Computed values

PET-OMat-S (machine-learned potential) run on Sn6SSe2Te3 (C2/m) (remark: without LO-TO splitting) finished: highest phonon wavenumber at q = 0 (without LO–TO splitting) = 134 cm⁻¹